| crystal | symmetry | functional | result |
|---|---|---|---|
| Fe4Co3Ge | R-3m | r2SCAN | volume 12 Å³/atom |
| AgTa2Te4 | Pm | r2SCAN+rVV10 | bulk modulus 59 GPa |